Computed values

[r2SCAN molecular dynamics] rearranged form of amorphous Al2O3 with OH, then modified (added HF: 7.2 per nm²), recoil ejection of AlF2 from the surface, kick along the outward normal to the group AlF2 as a whole, which has 1 Al-O and 2 Al-F bonds to the surface and whose Al lies 1.99 Å below the highest atom, 1.11 nm² cell at 0 K, one trajectory after a recoil of 11.28 eV, the departing fragment being the kicked atoms with any ligands that hung on them, less any that have broken away (remark: may be off, as the trajectory didn't conserve energy well; a learned potential made the glass): elevation gain of the departing fragment at 104.8 fs = 3.52 angstrom, elevation gain of the departing fragment at 125.8 fs = 4.01 angstrom, elevation gain of the departing fragment at 149.8 fs = 4.53 angstrom, elevation gain of the departing fragment at 173.54 fs = 5.01 angstrom